Calculated properties

breithauptite (NiSb) (P63/mmc)
functional: r2SCAN meta-GGA
G-modulus: 59 GPa
E: 153 GPa

Ti2NbBi (P42/mmc)
functional: r2SCAN meta-GGA
G-modulus: 33 GPa
E: 90 GPa

monoclinic Mg2InSbN4 (Pc, monoclinic)
functional: r2SCAN+rVV10
G-modulus: 63 GPa
E: 163 GPa

orthorhombic RuGa2 (Fddd, orthorhombic)
functional: r2SCAN+rVV10
G-modulus: 104 GPa
E: 263 GPa

Ta3S2 (I4/mmm)
functional: r2SCAN+rVV10
G-modulus: 64 GPa
E: 152 GPa

trigonal HfZr2C3 (P-3m1, trigonal)
functional: r2SCAN+rVV10
G-modulus: 181 GPa
E: 434 GPa

CdIn5O8 (F-43m)
functional: r2SCAN meta-GGA
G-modulus: 45 GPa
E: 123 GPa

rhombohedral LiTaTeO6 (R3, rhombohedral)
functional: r2SCAN meta-GGA
G-modulus: 109 GPa
E: 253 GPa

orthorhombic Bi2Al4O9 (Pbam, orthorhombic)
functional: r2SCAN meta-GGA
G-modulus: 79 GPa
E: 194 GPa

tetragonal La2Pd2In (P4/mbm, tetragonal)
functional: r2SCAN+rVV10
G-modulus: 28 GPa
E: 76 GPa

MnFeAl12 (Amm2)
functional: r2SCAN meta-GGA
G-modulus: 71 GPa
E: 173 GPa

cubic TiTa3C4 (Pm-3m, cubic)
functional: r2SCAN meta-GGA
G-modulus: 233 GPa
E: 564 GPa

monoclinic YZr4N4 (C2/m, monoclinic)
functional: r2SCAN meta-GGA
G-modulus: 119 GPa
E: 298 GPa

tetragonal Ti3P (P4_2/n, tetragonal)
functional: r2SCAN meta-GGA
G-modulus: 87 GPa
E: 220 GPa

tetragonal Ta4Fe4Si7 (I4/mmm, tetragonal)
functional: r2SCAN+rVV10
G-modulus: 135 GPa
E: 334 GPa

cubic ScZr3N4 (Pm-3m, cubic)
functional: GGA-PBEsol
G-modulus: 172 GPa
E: 423 GPa

CuSn4S8 (F-43m)
functional: r2SCAN meta-GGA
G-modulus: 27 GPa
E: 69 GPa

monoclinic HfSn9O20 (C2/m, monoclinic)
functional: r2SCAN meta-GGA
G-modulus: 99 GPa
E: 256 GPa

farringtonite Mg3(PO4)2 (P21/c)
functional: r2SCAN+rVV10
G-modulus: 46 GPa
E: 117 GPa

orthorhombic Ba4Sn3O10 (Cmce, orthorhombic)
functional: r2SCAN meta-GGA
G-modulus: 38 GPa
E: 100 GPa

HfPd5Si (P4/mmm)
functional: r2SCAN meta-GGA
G-modulus: 71 GPa
E: 189 GPa

trigonal SrBi2O6 (P-31m, trigonal)
functional: r2SCAN meta-GGA
G-modulus: 38 GPa
E: 98 GPa

rhombohedral Ta4In (R-3m, rhombohedral)
functional: r2SCAN meta-GGA
G-modulus: 53 GPa
E: 146 GPa

cubic thallium hexafluorogermanate (Tl2GeF6) (Fm-3m, cubic)
functional: r2SCAN meta-GGA
G-modulus: 7 GPa
E: 18 GPa